Calculated properties

We ran PBE0-D3(BJ)/SMD//B3LYP-D4 with 12 explicit outer waters on the conversion of [Cu(H2O)4]⁺ plus C2H3N3 to [Cu(C2H3N3)(H2O)2]⁺ plus 2 H2O in aqueous medium (ligand, in any protonation state: 1,2,4-triazole) (remark: the same calculation in ωB97M-V/SMD missed its lab check; the method's mean absolute error on like measurements is 2.2 log units; a structure keeps a stray imaginary mode) and found that its log K for binding at 25 °C is 4.1. We ran DLPNO-CCSD(T)/CBS//B3LYP-D4 plus ωB97M-V/SMD solvation with no outer waters on the aqueous equilibrium [PbCl(H2O)3]⁺ + Cl⁻ ⇌ [PbCl2(H2O)] + 2 H2O (remark: the same calculation in ωB97M-V/SMD missed its lab check; the method's mean absolute error on like measurements is 9.5 log units) and found that its log K for binding at 25 °C is 10.5. When the aqueous-phase conversion of [Al(H2O)6]³⁺ to [Al(C7H3NO4)(H2O)3]⁺ by uptake of C7H3NO4²⁻ and loss of 3 H2O (ligand, in any protonation state: dipicolinate) is calculated with DLPNO-CCSD(T)/CBS//B3LYP-D4 plus ωB97M-V/SMD solvation with no outer waters (remark: the same calculation in ωB97M-V/SMD missed its lab check; the method's mean absolute error on like measurements is 9.5 log units), the log K for binding at 25 °C is 29.2. We ran ωB97M-V/SMD//B3LYP-D4 with 12 explicit outer waters plus a DLPNO-CCSD(T) correction found without them on [Ga(H2O)6]^3+ + C2H4N4 <=> [Ga(C2H4N4)(H2O)5]^3+ + H2O (aqueous) (ligand, in any protonation state: 3-amino-1,2,4-triazole) (remark: the same calculation in ωB97M-V/SMD missed its lab check; the method's mean absolute error on like measurements is 2.3 log units) and found that its log K for binding at 25 °C is 4.7. We ran PBE0-D3(BJ)/SMD//B3LYP-D4 with 12 explicit outer waters on ligand exchange in water (C2H6O2 + [Ru(H2O)6]³⁺ ⇌ [Ru(C2H6O2)(H2O)4]³⁺ + 2 H2O) (ligand, in any protonation state: ethylene glycol) (remark: the same calculation in ωB97M-V/SMD missed its lab check; the method's mean absolute error on like measurements is 2.2 log units) and found that its log K for binding at 25 °C is 1.6. We ran r2SCAN-D4/SMD//B3LYP-D4 with 12 explicit outer waters on [Ir(H2O)6]^3+ + NH2OH <=> [Ir(NH2OH)(H2O)5]^3+ + H2O (aqueous) (ligand, in any protonation state: hydroxylamine) (remark: the same calculation in ωB97M-V/SMD missed its lab check; the method's mean absolute error on like measurements is 1.9 log units) and found that its log K for binding at 25 °C is 11.8. We ran LC-ωPBE-D3(BJ)/SMD//B3LYP-D4 with no outer waters on the binding of Cl⁻ to [Pd(H2O)4]²⁺ in aqueous solution to form [PdCl(H2O)3]⁺ and H2O (remark: the same calculation in ωB97M-V/SMD missed its lab check; the method's mean absolute error on like measurements is 8.8 log units) and found that its log K for binding at 25 °C is 17.0. When [Ru(H2O)6]^3+ + C2H3N3 <=> [Ru(C2H3N3)(H2O)5]^3+ + H2O (aqueous) (ligand, in any protonation state: 1,2,4-triazole) is calculated with PBE0-D3(BJ)/SMD//B3LYP-D4 with no outer waters (remark: the same calculation in ωB97M-V/SMD missed its lab check; the method's mean absolute error on like measurements is 8.8 log units), the log K for binding at 25 °C is 10.5. When the aqueous equilibrium [Ru(H2O)6]³⁺ + C2H4NO2⁻ ⇌ [Ru(C2H4NO2)(H2O)4]²⁺ + 2 H2O (ligand, in any protonation state: acetohydroxamate) is calculated with r2SCAN-D4/SMD//B3LYP-D4 with 12 explicit outer waters (remark: the same calculation in ωB97M-V/SMD missed its lab check; the method's mean absolute error on like measurements is 1.9 log units), the log K for binding at 25 °C is 14.4. When [Ir(NH3)3(H2O)3]^3+ + NH3 <=> [Ir(NH3)4(H2O)2]^3+ + H2O (aqueous) is calculated with PBE0-D3(BJ)/SMD//B3LYP-D4 with 12 explicit outer waters (remark: the same calculation in ωB97M-V/SMD missed its lab check; the method's mean absolute error on like measurements is 2.2 log units), the log K for binding at 25 °C is 9.2. We ran PBE0-D3(BJ)/SMD//B3LYP-D4 with no outer waters on the aqueous equilibrium [Zn(C6H4O2)(H2O)4] + C6H4O2²⁻ ⇌ [Zn(C6H4O2)2]²⁻ + 4 H2O (ligand, in any protonation state: catecholate) (remark: the same calculation in ωB97M-V/SMD missed its lab check; the method's mean absolute error on like measurements is 8.8 log units) and found that its log K for binding at 25 °C is 24.2. When the aqueous equilibrium [Cu(H2O)4]⁺ + C7H6N2 ⇌ [Cu(C7H6N2)(H2O)2]⁺ + 2 H2O (ligand, in any protonation state: benzimidazole) is calculated with LC-ωPBE-D3(BJ)/SMD//B3LYP-D4 with no outer waters (remark: the same calculation in ωB97M-V/SMD missed its lab check; the method's mean absolute error on like measurements is 8.8 log units), the log K for binding at 25 °C is 9.1. When the aqueous equilibrium [Co(H2O)6]³⁺ + C6H4N3⁻ ⇌ [Co(C6H4N3)(H2O)5]²⁺ + H2O (ligand, in any protonation state: benzotriazole) is calculated with ωB97M-V/SMD//B3LYP-D4 with no outer waters (remark: this method missed its lab check; the method's mean absolute error on like measurements is 8.1 log units; a ligand is largely a radical, so the oxidation state is only formal), the log K for binding at 25 °C is 25.0 and the standard molar Gibbs energy of reaction at 25 °C is -142.7 kJ/mol. When the conversion of aqueous [Ru(H2O)6]²⁺ to [Ru(C2H2N3)(H2O)5]⁺ by uptake of C2H2N3⁻ and loss of H2O (ligand, in any protonation state: 1,2,4-triazole) is calculated with DLPNO-CCSD(T)/CBS//B3LYP-D4 plus ωB97M-V/SMD solvation with no outer waters (remark: the same calculation in ωB97M-V/SMD missed its lab check; the method's mean absolute error on like measurements is 9.5 log units), the log K for binding at 25 °C is 16.2. When the complex-formation equilibrium In(C3H2O4)(H2O)4⁺ + C3H2O4²⁻ = In(C3H2O4)2(H2O)2⁻ + 2 H2O in aqueous medium (ligand, in any protonation state: malonate) is calculated with ωB97M-V/SMD//B3LYP-D4 with no outer waters (remark: this method missed its lab check; the method's mean absolute error on like measurements is 8.1 log units; a structure keeps a stray imaginary mode), the log K for binding at 25 °C is 17.9 and the standard molar Gibbs energy of reaction at 25 °C is -102.2 kJ/mol. When the reaction [Cu(H2O)4]⁺ + NO2⁻ ⇌ [Cu(NO2)(H2O)3] + H2O in water (ligand, in any protonation state: nitrite) is calculated with DLPNO-CCSD(T)/CBS//B3LYP-D4 plus ωB97M-V/SMD solvation with no outer waters (remark: the same calculation in ωB97M-V/SMD missed its lab check; the method's mean absolute error on like measurements is 9.5 log units), the log K for binding at 25 °C is 6.2.